DFT results

r2SCAN run on Ni2ZnSi2 in P-3m1 finished: net magnetic moment μ = 0.00 Bohr magnetons per atom
r2SCAN+rVV10 run on SrPd3O4 in Pm-3n finished: net magnetic moment μ = 0.00 Bohr magnetons per atom
r2SCAN+rVV10 run on As2TeS2 in C2/m finished: net magnetic moment μ = 0.00 Bohr magnetons per atom
r2SCAN run on Ni2GaO4 in Fd-3m finished: net magnetic moment μ = 0.43 Bohr magnetons per atom
r2SCAN run on C1b MnNiSb finished: net magnetic moment μ = 1.35 Bohr magnetons per atom [expt.: saturation moment per atom = 1.33 μB (C1_b half-Heusler)]
r2SCAN run on Mg4Pt2Ag in I4/mmm finished: net magnetic moment μ = 0.00 Bohr magnetons per atom
r2SCAN run on Dy4NiTl in F-43m (remark: 4f moments left out) finished: net magnetic moment μ = 0.00 Bohr magnetons per atom
r2SCAN+rVV10 run on bayerite Al(OH)3 in P2_1/c finished: net magnetic moment μ = 0.00 Bohr magnetons per atom
r2SCAN+rVV10 run on MgCd2ZnTe4 in I-4 finished: net magnetic moment μ = 0.00 Bohr magnetons per atom
r2SCAN run on Li3SrCuN2 in Imma finished: net magnetic moment μ = 0.00 Bohr magnetons per atom
r2SCAN run on MgSc2O4 in Fd-3m finished: net magnetic moment μ = 0.00 Bohr magnetons per atom
r2SCAN+rVV10 run on LaIn2Bi2 in Cmcm finished: net magnetic moment μ = 0.00 Bohr magnetons per atom
r2SCAN run on V3Se4 in C2/m finished: net magnetic moment μ = 0.00 Bohr magnetons per atom
r2SCAN run on Li2NbO3 in Immm finished: net magnetic moment μ = 0.00 Bohr magnetons per atom
r2SCAN run on YReFe11 in Imm2 finished: net magnetic moment μ = 2.09 Bohr magnetons per atom
r2SCAN run on Li2AgSb in F-43m finished: net magnetic moment μ = 0.00 Bohr magnetons per atom